Computed values

1. IrSiTi [Pnma, no. 62], r2SCAN structure, axes b < a < c: r2SCAN + Boltzmann transport with a constant mean free path (remark: this method missed its lab check; the bands' parts of the mean Hall coefficient nearly cancel, so unequal scattering could change even its sign) 1/(e·abs(mean RH)) at 295 K 15.1 ×10²² cm⁻³, Hall-effect mobility at 295 K per nm of carrier mean free path 0.236 cm²/Vs